DFT results

Formula; Space group; Case; Theory; Calculated bandgap energy [eV]
trigonal CoAuIn; P3m1; (11-20) slab, film 8.9 angstroms in thickness; DFT (PBEsol); 0.00